Calculated properties

Formula	Space group	Functional	Remark	Result
CuLiRbSe2	I-4m2	HSE06 hybrid DFT	doubtful: it includes the strain energy of another functional's geometry	formation energy -0.86 eV per atom
MgScRhPt	F-43m	GGA-PBEsol	-	density of states within about 0.4 eV of the Fermi level 0.501 states/eV per atom